DFT results

Al4 Fe1 Ru5 [P4/mmm] | r²SCAN | shortest Fe–Ru bond length 2.56 angstrom | shortest Ru–Al bond length 2.56 angstrom
tristrontium tungstate (Sr3WO6) [C2/m] | r²SCAN | m_e* (DOS) 1.2 m₀ | N_c at room temperature 3.5e+19 cm⁻³ | energy separation between the two lowest conduction bands 0.62 eV | hole eff. mass 3.0 m₀ | density of states effective mass of holes 2.9 m₀ | valence band effective density of states N_v at room temperature 1.2e+20 cm⁻³
Co1 Ge1 Ni2 [I4/mmm] | r2SCAN+SOC | magnetization due to electron spin 0.52 T
Ag3 In4 La2 Zn1 [P-4m2] | r²SCAN | width of the energy range where the principal components of Re ε differ in sign 0.00 eV | mean interband ε″ (800–2500 nm) 29
Ga3 Ni1 Rh2 Ti3 [P-62m] | r²SCAN | lightness (L*) 79 | CIELAB a* 1 | CIELAB yellow-blue coordinate b* -1 | C* (CIELAB color) 1
F4 Mn3 O2 [P21/c] | r2SCAN+U | ρ × λ (worst axis) 730 ×10⁻¹⁶ Ω m² | degree of transport spin polarisation 100 %
Co6 Pt1 Y12 [Im-3] | r²SCAN | plasma energy 1.59 eV | Fermi velocity v_F (rms) 1.68 ×10⁵ m/s | ρ_0 × λ 37.1 ×10⁻¹⁶ Ω m² | degree of transport spin polarisation -2 %
Ba6PtAu2In [R3] | r²SCAN | DOS at the Fermi level 0.73 per eV per atom